[r²SCAN+rVV10] amorphous SiO2 with 4.1 OH/nm², reaction [C4H9O3P]H* + HfCp2Me2 → [C4H9O3P]Hf(C5H5)2Me* + CH4 (HfCp2Me2 = bis(cyclopentadienyl)dimethylhafnium) at a full inhibitor layer of butylphosphonic acid (bound by BuPO3H2 + OH* → PC4H10O3* + H2O; 3.4 per nm²), lateral cell area: 1.45 nm² (remark: one patch of a glass that a learned potential made; the slab has a lower form): interatomic distance between the reacting hydrogen and carbon atoms at the transition state = 1.46 angstrom, interatomic distance between the reacting hafnium and oxygen atoms at the transition state = 3.24 angstrom, interatomic distance between the reacting oxygen and hydrogen atoms at the transition state = 1.17 angstrom, interatomic distance between the reacting hafnium and carbon atoms at the transition state = 2.33 angstrom